DFT results

Compound, Space group, Case, Functional, Remark, Substitution energy E_sub [eV]
tetragonal ordered Hf₀.₂₅Zr₀.₇₅O₂, I4̄2m, "niobium-on-zirconium substitution (site 1 of 2), 1 in 12", r2SCAN, -, 3.33
tetragonal LiOH (lithium hydroxide), P4/nmm, "manganese-on-lithium substitution, 1 in 16", r2SCAN+rVV10, doubtful: it includes the strain energy of another functional's geometry, 3.44
LiF (lithium fluoride), -, "oxygen-on-fluorine substitution, 1 in 27", SevenNet-l3i5 (machine-learned potential), -, 3.94
β-Si3N4, P63/m, "C substituting for N (site 2 of 2), 1 in 16", PBE, -, 3.35
orthorhombic ordered W₀.₅Mo₀.₅N, Pmc2₁, "niobium-on-molybdenum substitution, 1 in 8", PET-OMat-S (machine-learned potential), -, -0.89
InAlO3, R32, "Si substituting for In, 1 in 8", PBE+D3(BJ), doubtful: it includes the strain energy of another functional's geometry, -1.33
tetragonal TiN (titanium mononitride), I4/mmm, "sulfur-on-nitrogen substitution, under +0.75% of biaxial strain in the (001) plane, 1 in 16", LDA, doubtful: it includes the strain energy of another functional's geometry, 3.01
trigonal ordered MoSSe₀.₅Te₀.₅, P3m1, "nitrogen-on-selenium substitution (site 1 of 2), 1 in 6", PBE+rVV10L, doubtful: it includes the strain energy of another functional's geometry, 1.19
delafossite YCuO₂, R3̄m, "zinc-on-copper substitution, 1 in 7", PET-OMat-S (machine-learned potential), -, 0.10
tetragonal MgSc₂S₄ (magnesium scandium sulfide), I4₁/amd, "titanium-on-scandium substitution, 1 in 8", PBEsol, -, 1.71
monoclinic SnSi₄C₃Ge₂, Cm, "boron-on-silicon substitution (site 4 of 4), 1 in 12", PBEsol, -, -0.86
orthorhombic GaAl₂P₃, Imm2, "arsenic-on-phosphorus substitution (next to 2 Al and 2 Ga), 1 in 15", revPBE+D3(BJ), doubtful: it includes the strain energy of another functional's geometry, 0.30
Al3NPAs, Imm2, "Ge substituting for Al (site 1 of 3), 1 in 15", r2SCAN, -, 1.88
trigonal WSSe, P3m1, "bismuth-on-selenium substitution (site 1 of 4), 1 in 12", PBE+D3(BJ), -, 2.43
Ti2AlN, P63/mmc, "B substituting for N, 1 in 8", LDA, doubtful: it includes the strain energy of another functional's geometry, 3.78
trigonal Ge₂SbAuTe₅, P3m1, "iodine-on-tellurium substitution (next to 6 Ge), 1 in 20", PBE, -, -0.17
monoclinic ordered TiSi₀.₅Ge₀.₅, P2/m, "gallium-on-germanium substitution, under +1.5% of biaxial strain in the (001) plane (on the ordered crystal's own axes), 1 in 6", r2SCAN, doubtful: it includes the strain energy of another functional's geometry, -0.14
trigonal BaGa₂H₂, P3̄m1, "silicon-on-gallium substitution, 1 in 12", PBEsol, -, 0.33
vanadium aluminum carbide MAX phase, P6₃/mmc, "molybdenum-on-vanadium substitution, 1 in 16", r2SCAN, -, 0.73
BaLaCuBO5, P4bm, "Ag substituting for Cu, 1 in 4", vdW-DF-cx, doubtful: it includes the strain energy of another functional's geometry, 1.34
tetragonal ordered Sn₀.₂₅Si₀.₂₅Ge₀.₅, P4̄m2, "gallium-on-tin substitution, 1 in 8", LDA, doubtful, -0.24
triclinic ordered Sb₂S₀.₅Te₂.₅, P1, "bromine-on-tellurium substitution (site 3 of 5), 1 in 15", PET-OMAD-S+D3(BJ) (machine-learned potential), -, -0.50
In3As2Sb, Pm, "Se substituting for Sb (site 1 of 2), 1 in 4", r2SCAN, doubtful, -0.41
L12 ScPd₃, -, "tin-on-palladium substitution, 1 in 24", SevenNet-0 (machine-learned potential), -, 0.05
rhombohedral ordered Ge₀.₇₅Si₀.₂₅, R3m, "gallium-on-germanium substitution (next to 1 Ge and 3 Si), 1 in 21", LDA, doubtful, 0.40
TiCoNiSi3, R3m, "V substituting for Ti, under -1% of biaxial strain in the (0001) plane (on the ordered crystal's own axes), 1 in 4", PET-OMAD-S (machine-learned potential), -, 0.40
cubic PtAsCu₆, Fm3̄m, "mercury-on-platinum substitution, 1 in 4", r2SCAN, doubtful, 1.52
monoclinic InGaAlAs₃, Cm, "magnesium-on-gallium substitution (site 2 of 2), 1 in 6", SevenNet-l3i5 (machine-learned potential), -, -0.31
hexagonal Sc₆CdIn, P6̄m2, "zirconium-on-scandium substitution (site 2 of 2), 1 in 18", PBEsol, -, 0.19
ferric vanadate-II, -, "molybdenum-on-vanadium substitution, 1 in 6", vdW-DF-cx, not the ground state; doubtful: it includes the strain energy of another functional's geometry, 1.01
Ga4TeSe3, P3m1, "Cl substituting for Te, 1 in 4", PBE+D3(BJ), -, -0.22
GeSiO4, Cmmm, "Sb substituting for Si, 1 in 4", MACE-MPA-0 (machine-learned potential), -, 4.75